Relaxed structures from a DFT study of the Ga vacancy at the P core of the Lomer edge dislocation in GaP (F-43m)

They can include metastable forms and reference structures, such as a clean host or a free molecule. Learned potentials proposed many of the starting structures, and made any amorphous part.

The defect in the dipole's cell (Ga279P280, charge -1), relaxed in r2SCAN:
559
Lattice="19.1433 -19.3605 -1.9294 19.1434 19.3605 1.9258 0 0 15.4207" pbc="T T T"
Ga 19.167 -17.3 -0.001
P 17.355 -15.87 0
P 21.187 -15.918 -0.004
Ga 19.658 -11.772 -0.006
Ga 23.497 -11.796 -0.011
Ga 15.898 -11.694 -0.001
Ga 12.122 -11.558 -0.004
P 17.81 -10.351 -0.002
P 21.595 -10.381 -0.011
P 25.494 -10.442 -0.017
P 10.204 -10.275 0.012
P 14.054 -10.3 0.002
Ga 8.298 -6.427 0.012
Ga 12.119 -6.428 0.009
Ga 15.867 -6.328 0.003
Ga 19.595 -6.222 -0.007
Ga 23.471 -6.172 -0.018
Ga 27.397 -6.083 -0.028
Ga 31.321 -6.095 -0.019
P 10.209 -5.17 0.008
P 6.464 -5.034 0.009
P 13.954 -5.036 0.005
P 17.651 -4.853 -0.002
P 21.469 -4.821 -0.013
P 33.362 -4.767 -0.01
P 25.376 -4.723 -0.032
P 29.362 -4.61 -0.03
Ga 9 -1.197 0.006
Ga 11.419 -1.2 0.007
Ga 5.342 -0.795 0.003
Ga 15.078 -0.796 0.001
Ga 1.506 -0.718 0.001
Ga 18.921 -0.714 -0.002
Ga 35.948 -0.678 -0.005
Ga 22.792 -0.645 -0.011
Ga 32.017 -0.489 -0.008
P 27.217 -1.655 1.696
Ga 25.31 -3.216 1.825
Ga 30.96 2.426 1.774
P 18.788 -18.651 1.925
Ga 21.399 -14.55 1.922
Ga 17.582 -14.514 1.925
P 23.409 -13.195 1.917
P 19.542 -13.14 1.923
P 15.817 -13.02 1.926
Ga 10.208 -8.984 1.941
Ga 14.056 -9 1.93
Ga 17.82 -9.009 1.925
Ga 21.607 -8.985 1.914
Ga 25.494 -9.002 1.907
Ga 29.35 -9.012 1.908
P 8.276 -7.72 1.94
P 12.139 -7.721 1.936
P 15.934 -7.649 1.929
P 19.685 -7.595 1.919
P 23.539 -7.59 1.903
P 27.423 -7.535 1.899
Ga 10.21 -3.892 1.937
Ga 6.582 -3.727 1.938
Ga 13.838 -3.729 1.935
Ga 17.462 -3.495 1.927
Ga 21.295 -3.444 1.914
Ga 33.496 -3.368 1.92
Ga 29.354 -3.101 1.859
P 8.455 -2.437 1.934
P 11.965 -2.439 1.935
P 4.928 -2.135 1.931
P 15.493 -2.137 1.927
P 19.278 -2.069 1.921
P 23.142 -2.008 1.902
P 35.585 -2.04 1.92
P 31.604 -1.914 1.889
Ga 7.862 1.833 1.927
Ga 12.554 1.831 1.926
Ga 3.89 2.015 1.928
Ga 16.53 2.014 1.925
Ga 20.403 2.065 1.923
Ga 24.182 2.14 1.919
Ga 34.509 2.118 1.914
P 27.656 2.506 1.885
P 10.207 2.99 1.923
P 5.994 3.334 1.923
P 14.422 3.332 1.924
P 18.378 3.443 1.926
P 22.208 3.516 1.936
P 32.868 3.725 1.924
Ga 8.269 7.429 1.916
Ga 12.142 7.427 1.918
Ga 16.059 7.559 1.923
Ga 19.897 7.588 1.929
Ga 23.655 7.672 1.935
Ga 27.412 7.832 1.936
P 10.206 8.897 1.913
P 14.063 8.912 1.919
P 17.963 8.972 1.926
P 21.744 9.009 1.933
P 25.484 9.083 1.94
Ga 23.693 13.039 1.935
Ga 19.973 13.13 1.93
Ga 16.113 13.154 1.923
P 18.102 14.527 1.927
P 21.91 14.511 1.931
P 25.85 3.752 2.038
P 29.249 3.972 1.96
Ga 26.78 -0.526 3.735
P 21.187 -15.92 3.85
Ga 19.658 -11.771 3.849
Ga 23.497 -11.795 3.842
P 21.595 -10.381 3.84
P 25.494 -10.441 3.835
Ga 19.595 -6.225 3.847
Ga 23.482 -6.155 3.809
Ga 27.391 -6.075 3.813
Ga 31.316 -6.094 3.823
P 21.468 -4.821 3.839
P 33.36 -4.77 3.844
P 25.389 -4.684 3.765
P 29.353 -4.598 3.787
Ga 18.939 -0.717 3.848
Ga 22.823 -0.661 3.835
Ga 35.863 -0.673 3.845
Ga 31.896 -0.582 3.825
P 24.641 0.801 3.839
P 34.032 0.783 3.848
P 30.424 1.312 3.835
P 28.182 1.403 3.838
Ga 10.205 4.459 3.849
Ga 6.154 4.72 3.85
Ga 33.026 5.05 3.842
P 8.247 5.979 3.845
P 12.163 5.977 3.846
P 31.254 6.518 3.847
Ga 14.07 10.348 3.845
P 12.142 11.815 3.835
Ga 19.17 -17.305 3.852
P 17.364 -15.874 3.853
Ga 15.899 -11.694 3.854
Ga 12.128 -11.554 3.861
P 17.811 -10.351 3.852
P 10.211 -10.269 3.874
P 14.058 -10.297 3.859
Ga 8.3 -6.433 3.871
Ga 12.119 -6.435 3.868
Ga 15.863 -6.337 3.862
P 10.209 -5.175 3.865
P 6.466 -5.038 3.866
P 13.953 -5.04 3.863
P 17.648 -4.859 3.854
Ga 8.997 -1.196 3.861
Ga 11.419 -1.197 3.861
Ga 5.327 -0.795 3.858
Ga 15.086 -0.797 3.854
Ga 1.47 -0.717 3.855
P 7.429 0.513 3.855
P 12.985 0.512 3.854
P 3.524 0.664 3.855
P 16.888 0.664 3.852
P 20.76 0.715 3.85
Ga 14.257 4.717 3.851
Ga 18.154 4.808 3.853
Ga 21.961 4.857 3.866
Ga 25.657 5.119 3.931
Ga 29.317 5.309 3.865
P 16.145 6.161 3.851
P 20.006 6.224 3.859
P 23.711 6.365 3.874
P 27.424 6.573 3.88
Ga 17.96 10.361 3.854
Ga 21.74 10.351 3.861
Ga 25.494 10.376 3.869
P 16.033 11.748 3.85
P 23.617 11.722 3.864
P 19.876 11.76 3.857
Ga 18.29 15.9 3.857
Ga 22.105 15.868 3.86
P 20.291 17.29 3.854
P 23.54 -7.582 5.741
P 27.419 -7.535 5.742
Ga 25.242 -3.339 5.725
Ga 29.355 -3.205 5.735
P 27.166 -1.875 5.691
P 18.794 -18.651 5.781
Ga 21.4 -14.551 5.777
Ga 17.585 -14.515 5.782
P 23.409 -13.194 5.771
P 19.545 -13.14 5.777
P 15.83 -13.012 5.788
Ga 10.212 -8.992 5.811
Ga 14.047 -9.018 5.804
Ga 17.817 -9.012 5.782
Ga 21.608 -8.981 5.761
Ga 25.49 -9.001 5.757
Ga 29.348 -9.013 5.758
P 8.279 -7.725 5.801
P 12.14 -7.725 5.799
P 15.926 -7.66 5.791
P 19.683 -7.596 5.774
Ga 10.208 -3.892 5.791
Ga 6.58 -3.726 5.792
Ga 13.837 -3.728 5.788
Ga 17.46 -3.496 5.78
Ga 21.287 -3.448 5.769
Ga 33.481 -3.369 5.768
P 8.453 -2.437 5.788
P 11.963 -2.438 5.788
P 4.923 -2.135 5.786
P 15.492 -2.137 5.782
P 19.277 -2.07 5.776
P 23.142 -2.024 5.761
P 35.564 -2.036 5.776
P 31.553 -1.922 5.765
Ga 7.86 1.833 5.781
Ga 12.551 1.831 5.781
Ga 3.888 2.013 5.781
Ga 16.522 2.011 5.78
Ga 20.379 2.057 5.781
Ga 24.164 2.114 5.78
Ga 34.523 2.107 5.777
Ga 27.69 2.617 5.826
Ga 30.986 2.561 5.777
P 10.205 2.989 5.777
P 5.992 3.333 5.778
P 14.418 3.331 5.779
P 18.365 3.44 5.781
P 22.183 3.491 5.785
P 25.735 3.779 5.833
P 32.935 3.754 5.786
P 29.358 4.13 5.829
Ga 8.269 7.429 5.77
Ga 12.142 7.426 5.772
Ga 16.059 7.559 5.777
Ga 19.897 7.587 5.788
Ga 23.649 7.684 5.807
Ga 27.419 7.843 5.816
P 10.206 8.896 5.765
P 14.063 8.911 5.771
P 17.963 8.971 5.782
P 21.738 9.017 5.794
P 25.485 9.086 5.8
Ga 23.694 13.034 5.795
Ga 19.975 13.128 5.787
Ga 16.113 13.151 5.779
P 18.102 14.523 5.783
P 21.911 14.508 5.788
Ga 19.175 -17.304 7.709
P 17.369 -15.873 7.709
P 21.191 -15.918 7.705
Ga 19.66 -11.768 7.703
Ga 23.497 -11.793 7.697
Ga 15.898 -11.696 7.724
P 17.809 -10.351 7.712
P 21.597 -10.375 7.693
P 25.493 -10.438 7.689
P 10.205 -10.285 7.74
P 14.047 -10.311 7.743
Ga 8.298 -6.431 7.726
Ga 12.118 -6.431 7.724
Ga 15.861 -6.336 7.716
Ga 19.59 -6.226 7.702
Ga 23.456 -6.194 7.678
Ga 27.381 -6.111 7.677
Ga 31.322 -6.117 7.684
P 10.208 -5.173 7.72
P 6.464 -5.036 7.72
P 13.952 -5.038 7.717
P 17.645 -4.858 7.708
P 21.464 -4.826 7.696
P 25.358 -4.753 7.656
P 33.352 -4.77 7.695
P 29.353 -4.646 7.666
Ga 8.997 -1.195 7.715
Ga 11.418 -1.197 7.715
Ga 5.328 -0.795 7.713
Ga 15.085 -0.797 7.709
Ga 1.473 -0.718 7.711
Ga 18.939 -0.72 7.705
Ga 22.828 -0.672 7.697
Ga 35.874 -0.676 7.707
Ga 26.78 -0.576 7.651
Ga 31.92 -0.581 7.7
P 7.429 0.513 7.71
P 12.984 0.512 7.709
P 3.525 0.664 7.71
P 16.887 0.663 7.707
P 20.761 0.71 7.706
P 24.651 0.785 7.701
P 34.05 0.779 7.707
P 28.232 1.284 7.703
P 30.469 1.287 7.712
Ga 10.204 4.459 7.703
Ga 6.154 4.72 7.704
Ga 14.256 4.717 7.705
Ga 18.153 4.808 7.708
Ga 21.968 4.846 7.717
Ga 33.037 5.067 7.721
P 8.247 5.98 7.699
P 12.162 5.978 7.701
P 16.144 6.161 7.705
P 20.009 6.218 7.712
P 23.715 6.36 7.735
P 27.415 6.558 7.742
P 31.283 6.554 7.738
Ga 14.068 10.347 7.696
Ga 17.959 10.361 7.709
Ga 21.74 10.352 7.725
Ga 25.498 10.369 7.736
P 16.031 11.746 7.705
P 23.621 11.718 7.724
P 12.138 11.815 7.682
P 19.875 11.76 7.716
Ga 18.278 15.903 7.708
Ga 22.097 15.869 7.714
P 20.28 17.29 7.71
Ga 12.117 -11.579 7.779
Ga 25.65 5.086 7.767
Ga 29.35 5.357 7.772
P 18.801 -18.65 9.636
Ga 17.585 -14.512 9.637
Ga 21.401 -14.548 9.631
P 23.41 -13.192 9.626
P 19.545 -13.137 9.631
P 15.814 -13.024 9.648
Ga 17.819 -9.009 9.639
Ga 21.604 -8.988 9.625
Ga 25.488 -9.007 9.619
Ga 29.349 -9.017 9.618
P 15.931 -7.652 9.647
P 19.684 -7.595 9.632
P 23.534 -7.594 9.616
P 27.418 -7.543 9.613
Ga 10.207 -3.889 9.645
Ga 6.58 -3.724 9.645
Ga 13.836 -3.726 9.643
Ga 17.459 -3.495 9.635
Ga 21.284 -3.451 9.626
Ga 25.222 -3.374 9.596
Ga 33.483 -3.376 9.626
Ga 29.359 -3.228 9.599
P 8.453 -2.435 9.643
P 11.963 -2.436 9.643
P 4.923 -2.134 9.641
P 15.492 -2.135 9.637
P 19.275 -2.072 9.632
P 23.14 -2.031 9.624
P 27.153 -1.951 9.554
P 35.566 -2.038 9.634
P 31.558 -1.936 9.621
Ga 7.861 1.833 9.636
Ga 12.55 1.831 9.636
Ga 3.891 2.013 9.637
Ga 16.521 2.011 9.635
Ga 20.381 2.057 9.636
Ga 24.172 2.103 9.65
Ga 34.531 2.106 9.642
P 10.205 2.99 9.632
P 5.994 3.334 9.633
P 14.416 3.332 9.634
P 18.364 3.44 9.635
P 22.187 3.486 9.639
P 32.938 3.748 9.647
Ga 8.267 7.431 9.624
Ga 12.14 7.428 9.626
Ga 16.057 7.56 9.631
Ga 19.895 7.588 9.637
P 10.204 8.899 9.619
P 14.061 8.913 9.625
P 17.961 8.971 9.635
Ga 23.691 13.038 9.649
Ga 19.971 13.13 9.643
Ga 16.11 13.153 9.631
P 18.097 14.527 9.637
P 21.907 14.51 9.642
Ga 10.207 -8.989 9.662
Ga 14.053 -9.005 9.662
P 8.275 -7.722 9.655
P 12.137 -7.723 9.653
Ga 27.703 2.542 9.662
Ga 30.995 2.543 9.669
P 25.761 3.749 9.673
P 29.346 4.092 9.687
Ga 23.653 7.669 9.672
Ga 27.419 7.812 9.687
P 21.743 9.009 9.652
P 25.49 9.071 9.666
P 25.493 -10.441 11.549
Ga 23.462 -6.186 11.548
Ga 27.387 -6.099 11.541
Ga 31.324 -6.11 11.546
P 25.363 -4.742 11.544
P 29.361 -4.635 11.544
Ga 26.826 -0.622 11.488
P 12.141 11.809 11.547
Ga 19.18 -17.3 11.561
P 17.373 -15.87 11.561
P 21.195 -15.916 11.559
Ga 19.657 -11.771 11.561
Ga 23.496 -11.795 11.555
Ga 15.897 -11.696 11.572
Ga 12.114 -11.581 11.603
P 17.808 -10.352 11.566
P 21.594 -10.38 11.555
P 10.202 -10.284 11.588
P 14.044 -10.313 11.586
Ga 8.297 -6.426 11.578
Ga 12.118 -6.427 11.576
Ga 15.866 -6.327 11.57
Ga 19.593 -6.223 11.56
P 10.208 -5.169 11.574
P 6.464 -5.033 11.574
P 13.953 -5.035 11.571
P 17.65 -4.852 11.564
P 21.466 -4.823 11.556
P 33.359 -4.773 11.554
Ga 8.998 -1.195 11.57
Ga 11.418 -1.197 11.57
Ga 5.331 -0.794 11.568
Ga 15.084 -0.796 11.565
Ga 1.479 -0.717 11.568
Ga 18.939 -0.718 11.561
Ga 22.838 -0.661 11.557
Ga 35.881 -0.674 11.565
Ga 31.925 -0.591 11.561
P 7.431 0.514 11.565
P 12.983 0.513 11.565
P 3.53 0.665 11.565
P 16.885 0.664 11.563
P 20.759 0.711 11.56
P 24.66 0.786 11.571
P 34.059 0.776 11.565
P 28.245 1.245 11.555
P 30.475 1.263 11.585
Ga 10.203 4.46 11.558
Ga 6.154 4.722 11.559
Ga 14.252 4.719 11.56
Ga 18.147 4.81 11.561
Ga 21.953 4.857 11.559
Ga 25.667 5.031 11.632
Ga 33.022 5.042 11.597
P 8.247 5.983 11.554
P 12.16 5.98 11.556
P 16.14 6.163 11.559
P 19.999 6.225 11.561
P 23.732 6.33 11.591
P 27.423 6.513 11.608
P 31.213 6.463 11.628
Ga 14.07 10.344 11.554
Ga 21.742 10.346 11.58
Ga 17.96 10.36 11.563
Ga 25.494 10.372 11.586
P 16.032 11.747 11.558
P 23.617 11.72 11.577
P 19.877 11.756 11.57
Ga 18.279 15.903 11.564
Ga 22.098 15.87 11.569
P 20.282 17.291 11.566
Ga 29.288 5.192 11.715
P 18.839 -18.649 13.491
Ga 17.58 -14.514 13.491
Ga 21.399 -14.55 13.488
P 23.409 -13.195 13.484
P 19.542 -13.14 13.489
P 15.814 -13.022 13.497
Ga 10.205 -8.982 13.506
Ga 14.056 -8.998 13.5
Ga 17.82 -9.008 13.492
Ga 21.606 -8.986 13.483
Ga 25.491 -9.004 13.476
Ga 29.351 -9.013 13.476
P 8.274 -7.717 13.505
P 12.138 -7.72 13.503
P 15.934 -7.648 13.496
P 19.685 -7.595 13.487
P 23.537 -7.591 13.478
P 27.422 -7.539 13.472
Ga 10.209 -3.889 13.501
Ga 6.582 -3.724 13.501
Ga 13.838 -3.726 13.498
Ga 17.463 -3.491 13.491
Ga 21.293 -3.442 13.482
Ga 33.491 -3.367 13.481
Ga 25.264 -3.31 13.472
Ga 29.366 -3.165 13.463
P 8.454 -2.435 13.499
P 11.965 -2.436 13.498
P 4.928 -2.133 13.497
P 15.492 -2.134 13.494
P 19.277 -2.066 13.491
P 23.144 -2.015 13.487
P 35.585 -2.04 13.49
P 27.181 -1.863 13.466
P 31.6 -1.916 13.501
Ga 7.864 1.834 13.491
Ga 12.545 1.832 13.491
Ga 3.896 2.015 13.491
Ga 16.509 2.013 13.489
Ga 20.358 2.061 13.484
Ga 34.534 2.115 13.496
Ga 24.112 2.16 13.493
P 10.204 2.991 13.487
P 5.997 3.335 13.488
P 14.409 3.333 13.489
P 18.348 3.444 13.488
P 22.142 3.512 13.482
P 25.821 3.671 13.525
P 32.893 3.71 13.507
Ga 8.268 7.43 13.482
Ga 12.142 7.427 13.484
Ga 16.059 7.559 13.488
Ga 19.898 7.586 13.493
Ga 23.665 7.651 13.519
Ga 27.412 7.817 13.515
P 10.206 8.897 13.479
P 14.063 8.912 13.484
P 17.964 8.971 13.491
P 21.752 8.998 13.508
P 25.486 9.074 13.512
Ga 23.692 13.039 13.501
Ga 19.973 13.129 13.494
Ga 16.113 13.151 13.485
P 18.101 14.524 13.49
P 21.909 14.511 13.496
Ga 30.981 2.419 13.635
P 29.198 3.836 13.607
Ga 27.598 2.1 13.742
Ga 26.901 -0.003 15.084
P 7.438 0.514 15.421
P 12.98 0.513 15.42
P 3.545 0.666 15.42
P 16.874 0.666 15.417
P 20.731 0.721 15.412
P 24.554 0.844 15.407
P 34.155 0.766 15.415
P 30.357 1.071 15.427
Ga 10.205 4.459 15.415
Ga 6.154 4.721 15.415
Ga 14.256 4.718 15.417
Ga 18.153 4.808 15.419
Ga 21.962 4.854 15.419
Ga 25.693 5.016 15.42
Ga 33.028 5.039 15.419
Ga 29.288 5.227 15.415
P 8.247 5.981 15.411
P 12.163 5.978 15.413
P 16.145 6.162 15.417
P 20.007 6.223 15.423
P 27.418 6.533 15.444
P 31.222 6.468 15.448
Ga 14.07 10.348 15.412
Ga 17.96 10.361 15.419
Ga 21.739 10.35 15.427
Ga 25.493 10.377 15.432
P 16.032 11.748 15.415
P 23.616 11.723 15.429
P 12.142 11.814 15.407
P 19.875 11.76 15.422
Ga 18.289 15.9 15.417
Ga 22.104 15.869 15.423
P 20.291 17.291 15.421
P 23.751 6.314 15.451
